{"compound": "amorphous InGaZnO4", "system": "In atom (bonded to 5 O; to 4 O without the defect; 3.68 Å from the defect) at interstitial H (charge -1; as a hydroxyl; nearest metals Ga at 2.4 Å, In at 2.6 Å, Ga at 2.7 Å, Zn at 2.8 Å and In at 3.3 Å)", "method": "HSE06 on r2SCAN geometries", "remark": "such values missed their lab check, which had only other elements; a learned potential made the glass; it may ionize in a larger cell; metals trap two of the electrons, and in HSE06 such forms are almost never as stable as charge +1", "nuclear quadrupole interaction constant C_Q(¹¹⁵In) [MHz]": -207}
{"compound": "amorphous oxide with a metal composition of In:Ga:Zn = 3:1:1", "system": "In atom (bonded to 6 O; 3.74 Å from the defect) at an O vacancy holding one H (charge -1; as H on metal; the missing O was bonded to 3 In; nearest metals In at 1.8 Å, In at 1.9 Å, In at 2.1 Å, Ga at 3.5 Å and In at 3.7 Å)", "method": "r2SCAN", "remark": "such values missed their lab check, which had only other elements; a learned potential made the glass; it may ionize in a larger cell; metals trap two of the electrons, and in HSE06 such forms are almost never as stable as charge +1", "nuclear quadrupole interaction constant C_Q(¹¹⁵In) [MHz]": -125, "asymmetry η_Q of the quadrupole coupling tensor": 0.41}
{"compound": "indium gallium oxide (amorphous, 1 In per 1 Ga)", "system": "In atom (bonded to 6 O; 2.89 Å from the defect) at an O vacancy holding two H (charge +2; as one H on metal and a hydroxyl; the missing O was bonded to 1 In and 2 Ga; nearest metals Ga at 1.8 Å, Ga at 1.9 Å, In at 2.4 Å, Ga at 3.4 Å and In at 3.8 Å)", "method": "HSE06 on r2SCAN geometries", "remark": "such values missed their lab check, which had only other elements; a learned potential made the glass", "nuclear quadrupole interaction constant C_Q(¹¹⁵In) [MHz]": 205}
{"compound": "non-crystalline In2O3", "system": "In atom (bonded to 6 O; 3.80 Å from the defect) at interstitial H (charge +1; as a hydroxyl; nearest metals In at 2.6 Å, In at 2.8 Å, In at 2.9 Å, In at 3.2 Å and In at 3.3 Å)", "method": "HSE06 on r2SCAN geometries", "remark": "such values missed their lab check, which had only other elements; a learned potential made the glass", "nuclear quadrupole interaction constant C_Q(¹¹⁵In) [MHz]": -145}